DFT results

crystal  symmetry  system  functional  remark  result
monoclinic IrLaCa2Sr  P2/m  Rh-for-Ir substitution, substituted fraction x = 1/6  HSE06  doubtful: it includes the strain energy of another functional's geometry  substitutional energy -0.2 eV
tetragonal Mn2TaHf  P4/mmm  -  PBEsol+DMFT  -  largest local d moment surviving at long times in the paramagnet 0.273 μB; maximum short-time (τ = 0) d-shell moment 1.830 μB; mass enhancement m*/m 1.338